First-principles data

When Pt3Pd [I4/mmm] is calculated with HSE06, the density of states within about 0.2 eV of the Fermi level is 1.254 states/eV per atom and the mean Fermi velocity is 3.766 10⁵ m/s.